HSE06 on r²SCAN geometries gives an O atom (bonded to 1 In and 2 Ga; 2.90 Å from the defect) at an O vacancy with one H 2.5 Å away (charge +1; as H on metal; the missing O was bonded to 3 Ga; the metals nearest to the vacant site are Ga at 1.8 Å, Ga at 2.2 Å, Ga at 2.3 Å, Zn at 2.8 Å and Ga at 3.1 Å) in a-InGaZnO (In:Ga:Zn = 1:4:1) (remark: such values missed their lab check; a learned potential made the glass) a quadrupole coupling C_Q of ¹⁷O of -5.40 MHz. LAK on r²SCAN geometries predicts that an O atom (bonded to 4 Ga; 3.04 Å from the defect) at interstitial H (charge +1; as a hydroxyl; nearest metals Ga at 2.4 Å, Ga at 2.5 Å, Ga at 2.5 Å, Ga at 2.6 Å and Ga at 3.0 Å) in amorphous Ga2O3 (remark: such values missed their lab check; a learned potential made the glass) has a quadrupole coupling C_Q of ¹⁷O of -3.53 MHz.